Calculated properties

HSE gives monoclinic Lu₄N₂O₃ (space group C2/m, No. 12) (on the lattice of La4N2O3) a calculated smallest valence-to-conduction band gap at the same k-point of 2.727 eV.